First-principles data

When SiH$_{4}$* on Si-terminated Mo$_{5}$Si$_{3}$(110) is calculated with detailed balance with unit sticking on optB88-vdW//rev-vdW-DF2 (remark: the same calculation in rev-vdW-DF2 missed its lab check on binding energies; some starts fell apart, so it may be short-lived), the log10 of the desorption rate constant in s⁻¹ (200 °C) is 5.6, the log10 of the desorption rate constant in s⁻¹ (300 °C) is 7.3 and the log10 of the desorption rate constant in s⁻¹ (400 °C) is 8.5.
We ran RPBE//rev-vdW-DF2 on SiBrI$_{3}$* on Si-terminated Mo$_{3}$Si(110) (remark: the same calculation in rev-vdW-DF2 missed its lab check on binding energies) and found that its harmonic free energy of adsorption at 10 Pa (200 °C) is 0.51 eV, its harmonic free energy of adsorption at 10 Pa (300 °C) is 0.79 eV and its harmonic free energy of adsorption at 10 Pa (400 °C) is 1.06 eV.
When Sb$_{Al}$ in aluminum nitride (AlN) is calculated with r²SCAN with HSE06 band edges (remark: an unsure finite-size correction; a charge may not be stable), the zero phonon line (hole capture at charge +1) is 3.18 eV, the relaxation energy (hole capture at charge +1) is 0.90 eV, the mean phonon energy (hole capture at charge +1) is 77 meV, the lower bound on the Huang Rhys factor (hole capture at charge +1) is 11.7, the classical barrier to nonradiative capture (hole capture at charge +1) is 1.43 eV and the emission width at 300 K (hole capture at charge +1) is 0.65 eV.
We ran RPBE//rev-vdW-DF2 on the reaction H2O* + O* → 2 OH* on Si-terminated tetragonal WSi2(112) (remark: the surface itself rearranges; a lower minimum lies just before the saddle; the top lies below the separated reactants or products) and found that its activation barrier from the separately adsorbed reactants is -0.21 eV.
When gaseous Fe(CO)4(N2) is calculated with PBE0-D3(BJ), the dipole moment is 0.82 D, the HOMO energy is -7.11 eV, the calculated HOMO-LUMO gap is 5.70 eV, the zero-point energy is 113.2 kJ/mol, the standard entropy at 298 K is 434 J/(mol K) and the harmonic wavenumber of the strongest infrared band is 2100 cm-1.
When the fragmentation of gaseous WCl$_{3}$(NH$_{2}$)⁺ to WCl$_{2}$(NH$_{2}$)⁺ and a neutral Cl atom is calculated with ωB97M-V//ωB97X-D3(BJ) (remark: not checked against measurements; a ground state's spin is unsure), the dissociation energy at 0 K is 4.00 eV.
When the reaction Mo(MeCp)(CO)2(NO) → Mo(MeCp)(CO)(NO)* + CO (Mo(MeCp)(CO)2(NO) = dicarbonyl(methylcyclopentadienyl)(nitrosyl)molybdenum) at a full inhibitor layer of bis(dimethylamino)dimethylsilane (bound by SiMe2(NMe2)2 + H* → SiC4H12N* + C2H7N; 1.8 per nm²), less one molecule per cell, on a-Al$_{2}$O$_{3}$ with a surface OH coverage of 7.2 per nm² (A = 1.11 nm², P = 10 Pa) is calculated with transition-state theory on ωB97M-V//r²SCAN+rVV10 (remark: not checked against measurements; an unconfirmed saddle; one patch of a glass that a learned potential made; the slab has a lower form; with estimated vibrations), the log10 of the net rate per site in s⁻¹, ignoring competing reactions (150 °C) is -2.2, the log10 of the net rate per site in s⁻¹, ignoring competing reactions (250 °C) is -2.2 and the log10 of the net rate per site in s⁻¹, ignoring competing reactions (350 °C) is -2.2.
When the dissociative attachment of a free electron to SeOBr (gas phase, products SeBr⁻ and O) is calculated with ωB97M-V//ωB97X-D3(BJ) (remark: not checked against measurements), the thermochemical threshold energy at 0 K is 1.33 eV.
We ran r²SCAN-D4//ωB97X-D3(BJ) on the electron-induced loss of a singly charged bromine cation from gas-phase GeF$_{2}$Br leaving neutral GeF$_{2}$ and 2 free electrons (remark: not checked against measurements) and found that its thermochemical threshold energy at 0 K is 13.17 eV.
We ran ωB97M-V//ωB97X-D3(BJ) on the gas-phase dissociation Zr(NH2)(NMe2) → Zr(NMe2) + NH2 (remark: not checked against measurements; a ground state's spin is unsure; spin-contaminated) and found that its bond dissociation energy at 0 K is 4.25 eV.
When C54 titanium disilicide (axes labelled so that c > b > a) is calculated with HSE06 (remark: not checked against measurements), the product ρλ of resistivity and mean free path (constant mean free path, along a) is 11.3 ×10⁻¹⁶ Ω m², the product ρλ of resistivity and mean free path (constant mean free path, along b) is 12.3 ×10⁻¹⁶ Ω m², the product ρλ of resistivity and mean free path (constant mean free path, along c) is 14.2 ×10⁻¹⁶ Ω m² and the product ρλ of resistivity and mean free path (constant mean free path, averaged over directions) is 12.5 ×10⁻¹⁶ Ω m².
When electron-impact dissociative attachment of PbCl$_{3}$ gas forming PbCl$_{2}$ and Cl⁻ is calculated with B2GP-PLYP-D3(BJ)//ωB97X-D3(BJ) (remark: not checked against measurements), the thermochemical threshold energy at 0 K is -2.52 eV.
We ran LAK on r²SCAN geometries on a Ga atom (bonded to 4 O; 3.53 Å from the defect) at an O vacancy holding two H (charge 0; as two H on metals; the missing O was bonded to 2 In and 1 Ga; nearest metals In at 2.0 Å, Ga at 2.0 Å, In at 2.9 Å, Ga at 3.6 Å and Ga at 3.9 Å) in InGaZnO$_{4}$ with an amorphous structure (remark: such values missed their lab check; a learned potential made the glass; includes a lasting rearrangement of the glass; the sign means little, as η is near 1) and found that its quadrupole coupling C_Q of ⁷¹Ga is 16.0 MHz.
When an O atom (of a hydroxyl; neighbours Zn at 2.05 Å (which has 4 O), Zn at 2.23 Å (4 O), In at 2.29 Å (6 O), Zn at 2.44 Å (5 O); H at 0.972 Å; 0.97 Å from the defect) at interstitial H (charge +1; as a hydroxyl; nearest metals Zn at 2.4 Å, Zn at 2.6 Å, Zn at 2.6 Å, In at 2.7 Å and Zn at 2.8 Å) in amorphous In-Zn mixed oxide with a molar In-to-Zn ratio of 1:2 is calculated with HSE06 ΔSCF on r²SCAN geometries (remark: a learned potential made the glass; without the cell's charged background, about 0.2 eV higher per unit of positive charge), the core-level O 1s binding-energy shift (relative to its element's mean in the defect-free film) is 2.16 eV.
When a C atom (bonded to O and 2 C, and to W of the surface; one of 2 alike) of intact adsorbed hexafluoroacetylacetone (enol) on W(110) (clean surface) (0.88 nm⁻² coverage) is calculated with r²SCAN+rVV10, the bond length C-O is 1.41 Å, the shortest bond length C-C is 1.47 Å, the longest bond length C-C is 1.51 Å, the bond length C-W (to the surface) is 2.28 Å and the height above the adsorbate-free surface's top heavy atom is 2.1 Å.
We ran ωB97M-V//PBE0-D3(BJ) on the gas-phase reaction MoCl6 + NH3 → MoCl5(NH2) + HCl (remark: not checked against measurements; the barrier from the reactants' complex may be much higher) and found that its activation enthalpy at 298 K (one step, from separated reactants) is 49.8 kJ/mol, its Gibbs energy of activation at 298 K and 1 bar (one step, from separated reactants) is 88 kJ/mol, its Gibbs energy of activation at 500 K and 1 bar (one step, from separated reactants) is 114 kJ/mol and its Gibbs energy of activation at 700 K and 1 bar (one step, from separated reactants) is 140 kJ/mol.